Computed values

According to DFT (PBE), the (100) rutile vanadium dioxide surface [P42/mnm, tetragonal] (11.5 Å film) has a density of states within about 0.2 eV of the Fermi level of 0.461 states/eV per atom, a spin polarisation near the Fermi level of 96.42 % and a largest spin moment on one atom of 0.949 μB. According to DFT (PBEsol), the (11-20) hexagonal Ag1 Co1 surface [P-6m2, hexagonal] (5.3 Å film) has a density of states within about 0.2 eV of the Fermi level of 1.078 states/eV per atom and a largest spin moment on one atom of 1.791 μB. According to rev-vdW-DF2, a sheet of RuFeBr6 [R3] (2 layers) has a density of states within about 0.2 eV of the Fermi level of 1.201 states/eV per atom, a spin polarisation near the Fermi level of -18.37 % and a largest spin moment on one atom of 3.580 μB. At the r²SCAN+rVV10 level, the (010) surface of orthorhombic nickel monosilicide (NiSi) [Pmmn, orthorhombic] (14.6 Å film) shows a density of states within about 0.2 eV of the Fermi level of 0.304 states/eV per atom.